According to r2SCAN, interstitial hydrogen at the basal 90° Shockley partial with an silicon core in SiC (No. 186) (4H polytype, Burgers vector 1/3⟨1-100⟩, line along ⟨11-20⟩, glide plane (0001), core structure: glide set, with the single-period reconstruction, one defect per 12.3 Å of line) has a distance from H to its nearest atom (at the core, charge +1) of 1.48 Å, a Löwdin charge of H (at the core, charge +1) of -0.13 e, a distance of its best site from the core's centre (charge +1) of 2.5 Å and an excess Voronoi volume of its best site in the clean core (charge +1) of 2.8 %.